DFT results

Q: What does ωB97M-V//r2SCAN+rVV10 give for the reaction AsH2C(CH3)3(g) + Cl* → AsHC(CH3)3* + HCl(g) (exchange with a surface group; the molecule's H atom bonds to the surface group's Cl atom, and the rest of the molecule stays on the surface) at a surface Ga atom on otherwise clean GaAs(111)A-2×2 (a neighbouring As bears H, 1.66 nm² cell) (remark: not checked against measurements; the barrier may be largely the molecule's release from another site)?
A: The activation barrier (from the adsorbed state) is 1.82 eV, the transition-state energy (relative to the separated reactants) is 0.81 eV, the reverse barrier (from the adsorbed products) is 0.05 eV and the overall barrier (largest rise from any state to a later one, desorption included) is 2.01 eV.

Q: What does r2SCAN+rVV10 give for the reaction HCl(g) → Cl* + H* (dissociative adsorption) at the two atoms of one dimer (bare As and bare As) on clean AlAs(001) in its c(4×4)-β reconstruction (centrally placed dimer of its block, 1.28 nm² slab cell) (remark: this method missed its lab check on barriers)?
A: The activation barrier (from the adsorbed state) is 0.89 eV, the transition-state energy (relative to the separated reactants) is 0.69 eV, the reverse barrier is 0.18 eV and the overall barrier (largest rise from any state to a later one) is 0.89 eV.

Q: What does HSE06-D3(BJ)//r2SCAN+rVV10 give for the etch step (*Si)3Si(OH) + HF(g) + HF(g) → (*Si)3SiF + HF(g) + H2O(g) (HF replacing OH, with a second HF as the proton's relay) on OH/Si(111) at 1 ML coverage (one OH on every topmost Si) (1.15 nm² surface cell) (remark: r2SCAN+rVV10 missed its lab check on barriers; a higher saddle may lie on the way)?
A: The activation barrier (from the adsorbed state) is 1.15 eV, the transition-state energy (relative to the separated reactants) is -0.37 eV, the reverse barrier (from the adsorbed products) is 1.19 eV and the overall barrier (largest rise from any state to a later one, desorption included) is 1.30 eV.

Task: estimate the rev-vdW-DF2//r2SCAN+rVV10 result for the reaction O-H* + ZnMe2 → O-ZnMe* + CH4 (first ligand exchange) on (0001) surface of α-Al2O3, hydroxylated with 15.3 bridging OH per nm² (1.37 nm² supercell) (remark: r2SCAN+rVV10 missed its lab check on barriers).
Answer: activation barrier (from the adsorbed state) 0.75 eV, transition-state energy (relative to the separated reactants) 0.22 eV, reverse barrier (from the adsorbed products) 1.59 eV and overall barrier (largest rise from any state to a later one, desorption included) 0.75 eV

Task: estimate the HSE06-D3(BJ)//r2SCAN+rVV10 result for the reaction O-H* + Sn(NMe2)4 → O-Sn(NMe2)3* + HNMe2 (first ligand exchange) on hydroxylated anatase TiO2(001) with 4.7 terminal OH/nm² (1.28 nm² surface cell) (remark: r2SCAN+rVV10 missed its lab check on barriers; a barrierless path may exist; a higher saddle may lie on the way; the saddle covers only a later part of the step).
Answer: activation barrier (from the start of the path) 0.14 eV and transition-state energy (relative to the separated reactants) -1.62 eV

Task: estimate the HSE06-D3(BJ)//r2SCAN+rVV10 result for the etch step (*O)3SiF + H2O(g) → (*O)2SiF(OH) + *OH (H2O breaking the Si-O back bond; once the site has reacted with 1 HF) on bare α-quartz SiO2(0001) reconstructed into surface Si–O–Si bridges (1.44 nm² surface cell) (remark: r2SCAN+rVV10 missed its lab check on barriers).
Answer: activation barrier (from the adsorbed state) 1.37 eV, transition-state energy (relative to the separated reactants) 1.11 eV, reverse barrier 0.94 eV and overall barrier (largest rise from any state to a later one) 1.37 eV

Task: estimate the rev-vdW-DF2//r2SCAN+rVV10 result for the etch step (*Ge)(*GeH)Ge(OH)2 + H2O(g) → (*Ge)Ge(OH)3 + *GeH2 (H2O breaking the Ge-Ge chain bond; once the site has reacted with 1 H2O) on Ge(110), with one H on each top Ge atom (1.36 nm² cell) (remark: r2SCAN+rVV10 missed its lab check on barriers).
Answer: activation barrier (from the adsorbed state) 1.63 eV, transition-state energy (relative to the separated reactants) 1.18 eV and reverse barrier 0.65 eV

Q: What does HSE06-D3(BJ)//r2SCAN+rVV10 give for the reaction AlMe3 → AlMe2* + Me* (dissociative adsorption) on InP(110) surface, no adsorbates or surface termination groups (1.47 nm² surface cell) (remark: r2SCAN+rVV10 missed its lab check on barriers)?
A: The activation barrier (from the adsorbed state) is 0.42 eV, the transition-state energy (relative to the separated reactants) is -1.16 eV and the reverse barrier is 0.36 eV.

Task: estimate the r2SCAN+rVV10 result for the reaction Si2H6 → SiH3* + SiH3* (dissociative adsorption) on bare W(110) (1.13 nm² cell) (remark: this method missed its lab check on barriers; no saddle was found).
Answer: activation barrier (from the start of the path) 0.00 eV

Q: What does r2SCAN+rVV10 give for the ligand transfer O* + PF5 → O-PF4* + F*, which hands F to a top Zn atom (originally bonded to 3 O) on bare (10-10) surface of wurtzite ZnO (1.34 nm² surface cell) (remark: not checked against measurements)?
A: The activation barrier (from the adsorbed state) is 0.45 eV, the transition-state energy (relative to the separated reactants) is -1.57 eV and the reverse barrier is 0.35 eV.

Q: What does RPBE//r2SCAN+rVV10 give for the reaction AsH3(g) → AsH2* + H* (dissociative adsorption; AsH2 goes to the In atom and H to the Sb atom) at two bonded surface atoms (bare In and bare Sb) on clean InSb(110) (1.80 nm² cell) (remark: r2SCAN+rVV10 missed its lab check on barriers)?
A: The activation barrier (from the adsorbed state) is 1.12 eV, the transition-state energy (relative to the separated reactants) is 1.09 eV and the reverse barrier is 0.75 eV.

Q: What does PBE0-D3(BJ) on r2SCAN+rVV10 geometries give for the reaction Se-Se + HBr → Se-Br + H-Se of one molecule with one Se-Se bond in amorphous GeSe2 (at one 2.35 Å bond picked as typical, with the attacked Se bonded to 1 Se and 1 Ge, and the leaving Se to 1 Se and 1 Ge at an angle of 91° to the bond) (remark: barely checked against measurements; a learned potential made the glass; probably about 0.2 eV too low, to judge by coupled cluster on molecules)?
A: The activation barrier (from the molecule's lowest state beside the bond) is 1.44 eV.

Q: What does HSE06-D3(BJ)//r2SCAN+rVV10 give for the etch step (*N)2(*NH)SiBr + HF(g) + H2O(g) → (*N)2SiBrF···*NH2 + H2O(g) (HF adding across the Si-N back bond (to *NH), with H2O as the proton's relay) on (0001) surface of β-Si3N4 terminated by NH2 (6.0 nm⁻²) and NH (6.0 nm⁻²) (1.50 nm² surface cell) (remark: r2SCAN+rVV10 missed its lab check on barriers; a proton is already shared or passed in the adsorbed state)?
A: The activation barrier (from the adsorbed state) is 1.84 eV.

Task: estimate the RPBE//r2SCAN+rVV10 result for the ligand transfer Cl* + Zn(CH3)2 → CH3* + ZnCl(CH3), which hands CH3 to a top Hf atom (originally bonded to 4 O and 3 Cl) on Cl-terminated (-111) surface of monoclinic HfO2 with 9.2 Cl atoms per nm² (1.31 nm² surface cell) (remark: r2SCAN+rVV10 missed its lab check on barriers; includes the strain of a crowded layer).
Answer: activation barrier (from the adsorbed state) 1.46 eV and transition-state energy (relative to the separated reactants) 1.69 eV

Task: estimate the ωB97M-V//r2SCAN+rVV10 result for the ligand transfer F* + HBr → Br* + HF, which hands Br to a top Ca atom (originally bonded to 7 F) on (111) CaF2 (1.52 nm² surface cell) (remark: r2SCAN+rVV10 missed its lab check on barriers; a barrierless path may exist; a higher saddle may lie on the way; the saddle covers only a later part of the step).
Answer: activation barrier (from the start of the path) 0.05 eV and transition-state energy (relative to the separated reactants) -0.23 eV

Task: estimate the r2SCAN+rVV10 result for the reaction GeCl4(g) → GeCl3* + Cl* (dissociative adsorption; GeCl3 goes to the Ge atom and Cl to the Sn atom) at the two atoms of one dimer (bare Ge and bare Sn) on Ge(001)-(2×1):H surface, apart from the reacting sites (2.56 nm² surface cell) (remark: this method missed its lab check on barriers; the saddle covers only part of the step).
Answer: activation barrier (from the adsorbed state) 0.39 eV and transition-state energy (relative to the separated reactants) -0.08 eV